Computed values

| crystal | symmetry | theory | result |
|---|---|---|---|
| LaNi₃ZnAl | P2/m | MACE-MPA-0 (machine-learned potential) | lowest optical phonon at the zone centre (negative if imaginary) 77.38 cm⁻¹ |
| TaTi2CN2 | Cm | GGA-PBEsol | lowest optical phonon at the zone centre (negative if imaginary) 153.2 cm⁻¹ |
| V₂NiSi₂ | P4/mbm | GGA-PBEsol | lowest optical phonon at the zone centre (negative if imaginary) 125.2 cm⁻¹; resistivity from phonons at 300 K (in the basal plane) 62.15 μΩ cm; resistivity from phonons at 300 K (along c) 60.22 μΩ cm; electron-phonon coupling constant λ 0.414; electrons' mean free path at 300 K 2.942 nm |
| Ti₃VSi₂ | Cmmm | GGA-PBEsol | lowest optical phonon at the zone centre (negative if imaginary) 177.5 cm⁻¹; electron-phonon coupling constant λ 0.434; electrons' mean free path at 300 K 3.147 nm |